First-principles data

DFT (PBEsol) gives the (210) surface plane of CaCeBiAuO₆ (space group P2/m, no. 10) a surface formation energy of 0.6 J/m^2.
r²SCAN+rVV10 predicts that the (01-11) surface of MgZnScAlS5 (space group P3m1) has a surface formation energy of 0.7 J/m^2.